Simulation summary

## HNMe2 adsorbed on Ir(111), with a quarter layer of O in fcc hollows (2×2), undissociated, 0.98 molecules/nm²
vdW-DF2 results
shortest bond from adsorbate N to surface Ir: 2.34 angstrom